Computed values

DFT-HSE06 run on Nd2TeS2 (space group P-3m1) (remark: 4f levels left out) finished: theoretical E_gap = 2.37 eV
r²SCAN+rVV10 run on Cs3Ho2Cl9 (space group R-3c) (remark: 4f levels left out) finished: theoretical E_gap = 5.42 eV